Formula & Space group & Functional & Elastic constant (C11) [GPa] & Elastic constant (C12) [GPa] & Elastic constant (C13) [GPa] & Elastic constant (C22) [GPa] & Elastic constant (C23) [GPa] & Elastic constant (C33) [GPa] \\
\hline
Na6ZnSn2 & C2/m & r2SCAN & 33.9 & 9.5 & 9.4 & 47.7 & 3.6 & 37.3 \\
SrLa3Te4 & Cmmm & r2SCAN+rVV10 & 89.2 & 11.7 & 61.7 & 139 & 11.3 & 89.1 \\